Calculated properties

At the r²SCAN+rVV10 level, tetragonal CoRuY$_{4}$ (I422) (on the lattice of Sc4RuCo) shows an electronic DOS in a window of about ±0.2 eV centered on the Fermi energy of 0.975 states/eV per atom.
At the OFR2 level, orthorhombic GaAuZr$_{2}$ (Pmmm) shows an electronic DOS in a window of about ±0.2 eV centered on the Fermi energy of 0.813 states/eV per atom and a ⟨v$_{F}$⟩ of 3.894 10⁵ m/s.